First-principles data

Q: What does DFT-r2SCAN give for an O vacancy with added H near the interface of amorphous Al2O3 on amorphous InGaZnO4 (6.6 Å into the amorphous InGaZnO4 from interface 2) (remark: one site in one model; includes a wider rearrangement of the stack; the passivant doesn't stay bonded at the defect; not checked against measurements)?
A: The binding energy E_b referenced to an isolated H atom, positive for a bound state, with the defect charge unchanged at +1 is 3.11 eV.

Task: estimate the HISS result for nitrogen on oxygen's site with extra hydrogen near the interface of amorphous SiO₂ on amorphous InGaZnO₄, model 2 (1.5 angstroms inside the InGaZnO₄ (amorphous) from interface 1) (remark: one site in one model; the passivant doesn't stay bonded at the defect; includes a wider rearrangement of the stack; an unsure charge correction; its depth differs with its charge; not checked against measurements).
Answer: binding energy E_b referenced to an isolated H atom, positive for a bound state, with the defect charge unchanged at +2 4.21 eV

Task: estimate the DFT-r2SCAN result for W_In with added H near the a-Al₂O₃/a-In₃GaZn₂O₈ interface (6.5 angstroms inside the In₃GaZn₂O₈ (amorphous) from interface 1) (remark: one site in one model; not checked against measurements).
Answer: E_bind of H (isolated-atom reference, positive = stable against loss of the atom), E_F at the amorphous In₃GaZn₂O₈ VBM 3.69 eV, binding energy E_b referenced to an isolated H atom, positive for a bound state, for the Fermi level at the middle of the amorphous In₃GaZn₂O₈ band gap 3.10 eV and E_b(H) at E_F = E_C of a-In₃GaZn₂O₈ (vs. free H atom, E_b > 0 means bound) 2.51 eV

Task: estimate the DFT-HSE06 result for a Si dangling bond (backed by three C) with added H near the interface of SiO2 on the polar faces of 4H-SiC (model 3) (0.7 Å into the 4H-SiC from interface 1, the Si face, (0001), of 4H-SiC against SiO2) (remark: one site in one model; a lower structure may be missing; this method missed its lab check).
Answer: binding energy E_b referenced to an isolated H atom, positive for a bound state, with the defect charge unchanged at 0 3.87 eV, energy required to remove the bound H as a free atom when the Fermi level lies at the 4H-SiC valence band maximum (VBM) 2.33 eV, BE w.r.t. free H atom (positive = bound, midgap E_F in 4H-SiC) 3.87 eV and binding energy relative to an isolated H atom with the Fermi level at the conduction band minimum of 4H-SiC (positive = bound) 3.57 eV